Simulation summary

GGA-PBEsol predicts that the band of the bend of SiH bonded to three Si (2 modes per cell) at the reacting site after the step SiH2CH3* → SiH* + CH4(g) (at two bonded surface atoms (Si-SiH2CH3 and Si-H)) on otherwise hydrogen-covered silicon (110) face (1.3 nm² supercell) (remark: not checked against measurements; the product may have lower forms; rough, from few k-points) has an IIR per cell (in-plane, x + y) of 310 km/mol. GGA-PBEsol predicts that the band of the bend of OH bonded to two Al (the 3rd highest in wavenumber of 5 such; 4 modes per cell) at the reacting site after the step O-H* + MoCl5 → O-MoCl4* + HCl on hydroxylated α-Al2O3(0001), with 15.3 bridging OH per nm² (1.4 nm² cell) (remark: not checked against measurements; the product may have lower forms) has an IR intensity per cell with the field normal to the surface of 84 km/mol. GGA-PBEsol gives the band of the C-H stretch of CH3 bonded to N (mixed with the symmetric C-H stretch of CH3 bonded to N; the 3rd highest in wavenumber of 3 such; 2 modes per cell) at the reacting site after the step N-H* + HfCp(NMe2)3 → N-Hf(C5H5)(NMe2)2* + HNMe2 on β-Si3N4(0001) with 6.0 NH2/nm² and 6.0 NH/nm² (1.5 nm² supercell) (remark: not checked against measurements; the product may have lower forms) an IR intensity per cell with the field normal to the surface of 40 km/mol. r²SCAN+rVV10 gives the band of the rock of GeH3 bonded to Si (mixed with the motion of the slab's own bonds; 2 modes per cell) at the reacting site after the step GeH4(g) → GeH3* + H* (at the two atoms of one dimer (bare Si and bare Si)) on clean Si0.5Ge0.5(001)-2×1 (2.5 nm² supercell) (remark: not checked against measurements; this method's intensities are noisy on Si and Ge, and weak ones by twofold or more; the product may have lower forms) an IR intensity per cell with the field normal to the surface of 0.7 km/mol.